Calculated properties

Task: estimate the PBEsol on HSE06 geometries result for the Al-Ge pair (Al_Si–Ge_Si) in 4H-silicon carbide (4H polytype, charge 0, spin 1/2, on the hexagonal site of Si and the hexagonal site of Si, about C1 symmetry, nucleus: Si with 4 C at 1.88 to 1.89 Å, 7.88 Å from the atom with the most spin) (remark: probably depends on the cell's size).
Answer: Voronoi spin population of the atom 0.006 electrons

Task: estimate the DD-PBE0 on HSE06 geometries result for the Lu-Lu pair (Lu_Hf–Lu_Hf) in baddeleyite-type hafnium oxide (charge -1, spin 1/2, about C1 symmetry, nucleus: Lu with 7 O at 2.15 to 2.32 Å, part of the defect, 2.3 Å from the atom with the most spin) (remark: this charge is never the stable one).
Answer: Voronoi spin population of the atom -0.003 electrons